ωB97M-V//ωB97X-D3(BJ) gives the gas-phase dissociation MoCpMe2⁻ → MoCpMe⁻ + CH3 (remark: not checked against measurements; a ground state's spin is unsure) a ΔE_diss(0 K) of 2.71 eV.

ωB97M-V//ωB97X-D3(BJ) predicts that the gas-phase dissociation SbCl2(OMe)⁺ → SbCl(OMe) + Cl⁺ (remark: not checked against measurements) has a ΔE_diss(0 K) of 6.71 eV.

ωB97M-V//ωB97X-D3(BJ) gives the gas-phase reaction GaF2Br⁻ → GaFBr⁻ + F (remark: not checked against measurements) a ΔE_diss(0 K) of 3.90 eV.

ωB97M-V//ωB97X-D3(BJ) predicts that the gas-phase dissociation BH2(NEtMe)⁺ → BH2⁺ + NEtMe (remark: not checked against measurements) has a ΔE_diss(0 K) of 4.79 eV.

ωB97M-V//ωB97X-D3(BJ) predicts that the neutral loss of NiI from rearranged gaseous NiI2⁺ yielding I⁺ (remark: not checked against measurements; includes a large, rough spin-orbit shift; the ion may have a lower form) has a ΔE_diss(0 K) of 3.07 eV.

ωB97M-V//ωB97X-D3(BJ) gives the gas-phase dissociation Sn(acac)⁻ → Sn + acac⁻ (acac: acetylacetonato) (remark: not checked against measurements; a ground state's spin is unsure; an atom's spin-orbit lowering may be too small) a ΔE_diss(0 K) of 1.24 eV.

ωB97M-V//ωB97X-D3(BJ) gives the gas-phase dissociation C4F10⁺ → CF3CFCF2CF3 + F⁺ (parent molecule: decafluorobutane) (remark: not checked against measurements) a ΔE_diss(0 K) of 10.32 eV.

ωB97M-V//ωB97X-D3(BJ) predicts that Cl loss from CuCl(PF3)⁺ to give Cu(PF3)⁺ in the gas phase (remark: not checked against measurements; the double hybrid and the other functionals disagree) has a ΔE_diss(0 K) of 1.43 eV.

ωB97M-V//ωB97X-D3(BJ) gives the gas-phase dissociation HfCp(NMe2)2⁺ → HfCp(NMe2)⁺ (rearranged) + NMe2 (remark: not checked against measurements) a ΔE_diss(0 K) of 4.20 eV.

ωB97M-V//ωB97X-D3(BJ) gives the gas-phase reaction TaHCl2⁻ → TaHCl⁻ + Cl (remark: not checked against measurements; a ground state's spin is unsure) a ΔE_diss(0 K) of 4.92 eV.

ωB97M-V//ωB97X-D3(BJ) predicts that the gas-phase dissociation 4-MeOC6H4NH2⁺ → C7H8NO (SMILES COc1ccc([NH])cc1) + H⁺ (parent molecule: 4-methoxyaniline) (remark: not checked against measurements) has a ΔE_diss(0 K) of 10.24 eV.

ωB97M-V//ωB97X-D3(BJ) gives the gas-phase reaction MoO2I⁻ → MoO2⁻ + I (remark: not checked against measurements) a ΔE_diss(0 K) of 3.78 eV.

ωB97M-V//ωB97X-D3(BJ) predicts that the gas-phase dissociation Hf(SiMe3)(OMe)3⁻ → Hf(SiMe3)(OMe)2 + OCH3⁻ (remark: not checked against measurements; the ion is at best metastable; a dipole-bound anion wouldn't show in this basis) has a ΔE_diss(0 K) of 3.63 eV.

ωB97M-V//ωB97X-D3(BJ) gives the reaction CoO(OH)⁺(g) → CoO⁺(g) + OH(g) (remark: not checked against measurements; a ground state's spin is unsure; spin-contaminated) a ΔE_diss(0 K) of 2.06 eV.

ωB97M-V//ωB97X-D3(BJ) predicts that the gas-phase reaction MoOS⁻ → MoO⁻ + S (remark: not checked against measurements; a ground state's spin is unsure) has a ΔE_diss(0 K) of 5.89 eV.

ωB97M-V//ωB97X-D3(BJ) predicts that the gas-phase dissociation RuCpEt(CO)⁻ (rearranged) → RuCp(CO) + C2H5⁻ (remark: not checked against measurements) has a ΔE_diss(0 K) of 3.89 eV.